Computed values

Task: estimate the PBEsol on r2SCAN geometries result for substitutional zirconium on an titanium site in a-Ru50Ti50 (unweighted average over sites) (remark: the same calculation in r2SCAN missed its lab check; a learned potential made the glass; some hops don't start from their lowest state; only 1 site gave a value; sites were chosen for an easy hop of the host's atom).
Answer: activation energy of the vacancy hop relative to Ti's own (barrier difference less binding) -0.59 eV